Simulation summary

PBEsol gives the band of the Si-O stretch of OH bonded to Si (mixed with the bend of OH bonded to Si; motion of the slab's own bonds; the lower in wavenumber of 2 such; one mode per cell) at the reacting site after the step O-HfCl3* + H2O2 → O-HfCl2(OOH)* + HCl (earlier: HfCl4 binds at O-H and loses Cl as HCl) on hydroxylated α-cristobalite SiO2(101) (single silanols, 4.9 OH/nm²) (cell area 1.6 nm²) (remark: the product may have lower forms) a mean length of the stretching bonds of 1.638 Å. r2SCAN+rVV10 predicts that the band of the Hf-O stretch of O bonded to two Hf and Ru (mixed with the skeletal bend at Hf bonded to six O; one mode per cell) at the reacting site after the step O-H* + Ru(EtCp)(dmpd) → O-Ru(EtCp)* + Hdmpd (dmpd = 2,4-dimethylpentadienyl) on (-111) facet of monoclinic HfO2 hydroxylated to 2.3 terminal and 2.3 bridging OH sites per nm² (cell area 1.3 nm²) (remark: the product may have lower forms) has a mean length of the stretching bonds of 1.999 Å and a Cartesian force constant between the bond's two atoms (along the bond) of 10.6 eV/Å². r2SCAN+rVV10 predicts that the band of the symmetric Mo-C stretch of CH3 bonded to three Mo (one mode per cell) at the reacting site before the step Me* + H* → CH4 (earlier: CH4 dissociates at a bond to H) on clean (110) surface of molybdenum (cell area 1.1 nm²) has a mean length of the stretching bonds of 2.349 Å and a Cartesian force constant between the bond's two atoms (along the bond) of 3.6 eV/Å². r2SCAN+rVV10 gives the band of the O-H stretch of OH bonded to Ga and Mo (one mode per cell) at the reacting site before the step O-H* + O-MoO2Cl* → (O)2MoO2* + HCl (earlier: MoO2Cl2 binds at O-H and loses Cl as HCl) on a-InGaZnO4 surface at a coverage of 6.9 OH/nm² (cell area 1.2 nm²) (remark: one small patch, and a learned potential made the glass) a mean length of the stretching bonds of 0.962 Å and a Cartesian force constant between the bond's two atoms (along the bond) of 49.9 eV/Å². r2SCAN+rVV10 gives the band of the symmetric C-H stretch of CH2 bonded to C and N (the higher in wavenumber of 2 such; 2 modes per cell) at the reacting site after the step Hf(NEtMe)4 → Hf(NEtMe)3* + NEtMe* on bare buckled-dimer Ge(100)-p(2×2) surface (cell area 1.3 nm²) (remark: the product may have lower forms) a mean length of the stretching bonds of 1.099 Å and a Cartesian force constant between the bond's two atoms (along the bond) of 28.0 eV/Å². PBEsol gives the band of the W-F stretch of F bonded to Ru and W (2 modes per cell) at the reacting site after the step WF4* → WF3* + F* (earlier: WF6 dissociates at its bond to F, then the fragment gives F to the face) on clean (0001) surface of ruthenium (cell area 1.0 nm²) (remark: the product may have lower forms) a mean length of the stretching bonds of 1.959 Å. PBEsol gives the band of the Si-O stretch of O bonded to three Al and Si (mixed with the symmetric Al-O stretch of O bonded to three Al and Si; one mode per cell) at the reacting site after the step SiMe2(NMe2)2 → SiMe2(NMe2)* + NMe2* on bare α-Al2O3(0001) (1.4 nm² cell) (remark: other bonds also changed, which the equation doesn't show; the product may have lower forms) a mean length of the stretching bonds of 1.720 Å. rev-vdW-DF2 gives the band of the Hf-O stretch of O bonded to Hf and two La (one mode per cell) at the reacting site after the step HfCl4 → HfCl3* + Cl* on bare h-La2O3(0001) (cell area 1.2 nm²) (remark: other bonds also changed, which the equation doesn't show; the product may have lower forms) a mean length of the stretching bonds of 1.922 Å. PBEsol predicts that the band of the Si-N stretch of NH2 bonded to Si (3 modes per cell) at the reacting site before the step N-H* + RuCp2 → N-Ru(C5H5)* + CpH on NH2/NH-terminated β-Si3N4(0001) (6.0 NH2 nm⁻², 6.0 NH nm⁻²) (cell area 1.5 nm²) has a mean length of the stretching bonds of 1.732 Å. PBEsol predicts that the band of the antisymmetric P-H stretch of PH2 bonded to Si (one mode per cell) at the reacting site after the step PH3(g) → PH2* + H* (at the two atoms of one dimer (bare Si and bare Si)) on clean Si0.25Ge0.75(001)-2×1 (2.5 nm² cell) (remark: the product may have lower forms) has a mean length of the stretching bonds of 1.439 Å. PBEsol predicts that the band of the antisymmetric Si-H stretch of SiH3 bonded to Ge (2 modes per cell) at the reacting site after the step SiH3CH3(g) → SiH3* + CH3* (at the two atoms of one dimer (bare Si and bare Ge)) on otherwise H-terminated Si(001)-2×1 (cell area 2.4 nm²) (remark: the product may have lower forms) has a mean length of the stretching bonds of 1.499 Å. PBEsol predicts that the band of the O-H stretch of OH bonded to Hf and Zr (one mode per cell) at the reacting site after the step O-HfCl3* + H2O → O-HfCl2(OH)* + HCl (earlier: HfCl4 binds at O-H and loses Cl as HCl) on hydroxylated monoclinic ZrO2(-111) (bridging OH density 4.5 nm⁻²) (cell area 1.3 nm²) (remark: the product may have lower forms) has a mean length of the stretching bonds of 0.979 Å.